Q: What does RPBE//r2SCAN+rVV10 give for the reaction Cu(acac)2 → Cu(acac)* + acac* (dissociative adsorption) on clean Ru(0001) (A = 1.01 nm² per surface cell) (remark: not checked against measurements)?
A: The energy of reaction, from isolated reactants to product is 0.54 eV.

Q: What does RPBE//rev-vdW-DF2 give for MoCl5* + BH2* → MoCl4* + BH2Cl* on Mo(110) (remark: this method puts whole depositions too far uphill)?
A: The reaction energy E_rxn, non-interacting separate adsorbates is -0.51 eV.